Relaxed structures from a DFT study of the reaction PH3(g) → PH2* + H* (dissociative adsorption) at the two atoms of one dimer (bare Si and bare Si) on clean Si(001)-2×1, with one P atom just under the site

They can include metastable forms and reference structures, such as a clean host or a free molecule. Learned potentials proposed many of the starting structures, and made any amorphous part.

A slab (H35P2Si111, net moment 1 μB), relaxed in r2SCAN+rVV10 with the first 64 atoms held:
148
Lattice="15.3748 0 0 0 15.3748 0 0 0 25" pbc="T T F"
H 1.922 0.789 6
H 5.766 0.789 6
H 9.609 0.789 6
H 13.453 0.789 6
H 1.922 3.055 6
H 5.766 3.055 6
H 9.609 3.055 6
H 13.453 3.055 6
H 1.922 4.633 6
H 5.766 4.633 6
H 9.609 4.633 6
H 13.453 4.633 6
H 1.922 6.899 6
H 5.766 6.899 6
H 9.609 6.899 6
H 13.453 6.899 6
H 1.922 8.476 6
H 5.766 8.476 6
H 9.609 8.476 6
H 13.453 8.476 6
H 1.922 10.742 6
H 5.766 10.742 6
H 9.609 10.742 6
H 13.453 10.742 6
H 1.922 12.32 6
H 5.766 12.32 6
H 9.609 12.32 6
H 13.453 12.32 6
H 1.922 14.586 6
H 5.766 14.586 6
H 9.609 14.586 6
H 13.453 14.586 6
Si 1.922 1.922 6.968
Si 5.766 1.922 6.968
Si 9.609 1.922 6.968
Si 13.453 1.922 6.968
Si 1.922 5.766 6.968
Si 5.766 5.766 6.968
Si 9.609 5.766 6.968
Si 13.453 5.766 6.968
Si 1.922 9.609 6.968
Si 5.766 9.609 6.968
Si 9.609 9.609 6.968
Si 13.453 9.609 6.968
Si 1.922 13.453 6.968
Si 5.766 13.453 6.968
Si 9.609 13.453 6.968
Si 13.453 13.453 6.968
Si 0 1.922 8.327
Si 3.844 1.922 8.327
Si 7.687 1.922 8.327
Si 11.531 1.922 8.327
Si 0 5.766 8.327
Si 3.844 5.766 8.327
Si 7.687 5.766 8.327
Si 11.531 5.766 8.327
Si 0 9.609 8.327
Si 3.844 9.609 8.327
Si 7.687 9.609 8.327
Si 11.531 9.609 8.327
Si 0 13.453 8.327
Si 3.844 13.453 8.327
Si 7.687 13.453 8.327
Si 11.531 13.453 8.327
Si 3.882 -0.001 9.676
Si 7.648 0 9.675
Si 3.877 3.844 9.687
Si 7.648 3.84 9.677
Si 11.574 3.846 9.675
Si 15.342 3.845 9.682
Si 3.889 7.685 9.675
Si 7.66 7.689 9.669
Si 11.573 7.69 9.689
Si 15.34 7.689 9.692
Si 3.876 11.532 9.697
Si 7.655 11.532 9.695
Si 11.562 11.53 9.688
Si 15.321 11.53 9.68
Si 11.562 15.373 9.691
Si 15.332 15.373 9.69
Si 9.595 0.001 10.948
Si 9.61 3.837 10.928
Si 1.939 7.692 10.942
Si 9.605 7.718 10.944
Si 1.897 11.53 10.945
Si 1.928 15.371 10.94
Si 1.92 3.845 10.958
Si 9.614 11.532 10.969
Si 5.77 3.82 11.138
Si 13.458 3.848 11.125
Si 5.784 7.706 11.114
Si 13.444 11.525 11.14
Si 5.767 15.364 11.12
Si 13.454 7.698 11.155
Si 5.767 11.532 11.152
Si 13.445 15.369 11.153
Si 9.673 5.776 12.209
Si 1.952 1.914 12.268
Si 9.604 1.925 12.257
Si 1.992 5.774 12.271
Si 1.926 9.61 12.276
Si 9.622 9.616 12.304
Si 1.92 13.452 12.272
Si 9.599 13.463 12.283
Si 5.759 1.893 12.543
Si 13.417 1.934 12.538
Si 5.796 5.771 12.497
Si 13.421 5.761 12.538
Si 5.78 9.605 12.55
Si 13.437 9.616 12.574
Si 13.444 13.441 12.557
Si 5.775 13.462 12.553
P 7.867 5.83 13.612
Si 3.737 1.805 13.795
Si 7.801 1.834 13.754
Si 0.089 1.941 13.762
Si 11.394 2.058 13.804
Si 11.392 5.69 13.807
Si 0.108 5.756 13.755
Si 3.789 5.871 13.816
Si 3.754 9.503 13.798
Si 7.792 9.458 13.812
Si 0.106 9.729 13.815
Si 11.403 9.66 13.825
Si 0.102 13.327 13.811
Si 11.418 13.35 13.812
Si 3.744 13.555 13.796
Si 7.794 13.558 13.821
Si 10.544 0.015 14.521
Si 1.05 7.734 14.545
Si 2.869 11.527 14.53
Si 8.663 11.498 14.544
Si 1.028 15.328 14.542
Si 8.553 3.894 14.667
Si 3.187 3.838 14.829
Si 10.672 7.665 14.824
Si 0.875 3.849 14.867
Si 8.325 0.035 15.241
Si 8.286 7.55 15.202
Si 10.88 11.517 15.219
Si 10.877 3.878 15.284
Si 3.273 7.696 15.268
Si 0.647 11.529 15.274
Si 3.245 15.363 15.26
P 7.462 4.188 16.686
H 6.119 4.614 16.654
H 7.372 2.953 17.356
H 8.047 5.021 17.652
